We ran r2SCAN meta-GGA on NbFeCoIr (Pmmm, orthorhombic) and found that its product of resistivity and electron mean free path along the least favourable axis is 12.8 ×10⁻¹⁶ Ω m² and its transport spin polarisation is -45 %. We ran r2SCAN meta-GGA on C36 ThMg2 (P63/mmc) and found that its product of resistivity and electron mean free path along the least favourable axis is 28.3 ×10⁻¹⁶ Ω m². When Ca₃Zn₈Ga (R3m, rhombohedral) is calculated with r2SCAN meta-GGA, the product of resistivity and electron mean free path along the least favourable axis is 19.3 ×10⁻¹⁶ Ω m². We ran r2SCAN meta-GGA on hexagonal Mn₃Sn and found that its product of resistivity and electron mean free path along the least favourable axis is 27.2 ×10⁻¹⁶ Ω m².